Calculated properties

Compound & Space group & experiment & Functional & net spin moment [μB/atom] \\
\hline
iron silver antimonide (FeAgSb6) & C2/m & - & r2SCAN+rVV10 & 0.09 \\
Ba-Sr compound Ba7Sr2 & P-31m & - & r²SCAN & 0.00 \\
Ga1 Nb4 Se2 Te6 & Imm2 & - & r2SCAN+rVV10 & 0.08 \\
Fe3GaB & C2/m & - & r²SCAN & 0.00 \\
copper iron oxide (CuFe2O4) & P4_122 & CuFe2O4 (phase not stated): saturation moment per atom = 0.186 μB (0 K, annealed at 360 °C) & r2SCAN+U & 0.14 \\
Ti6VNi5 & P2/m & - & r²SCAN & 0.05 \\
Ba-Sr-Ca compound Ba4Sr5Ca3 & P-1 & - & r²SCAN & 0.02 \\
V2InSn2 & Cmce & - & r²SCAN & 0.00 \\